Computed values

crystal	system	functional	remark	BE(Ir 4f7/2) relative to the Fermi edge with single-line experimental calibration [eV]	ΔBE(Ir 4f7/2) vs. the substrate peak [eV]
adsorbate-free Ir(111)	surface Ir atom (bonded to 9 Ir, and to O of the adsorbate; 0.1 Å above the adsorbate-free surface's top heavy atom; one of 6 alike) beside reacted O3 (split into O2 (on Ir) and O (on Ir)), coverage 0.98 per nm²	PBEsol ΔSCF on r2SCAN+rVV10 geometries	other products may be lower	60.61	-0.20